DFT results

magnesium cadmium sulfide (MgCd₄S₅) (R3m), -3.6% biaxial strain parallel to (112̄0) by r²SCAN => minimum optical phonon frequency ω_min at the Γ point (imaginary modes negative) 27.94 cm⁻¹
indium gallium arsenide (In₃GaAs₄) (P4̄m2), +1.5% biaxial strain parallel to (110) by LC-ωPBE => total energy per atom referenced to zero strain 3.962 meV per atom, mean biaxial stress (tension positive) 1.636 GPa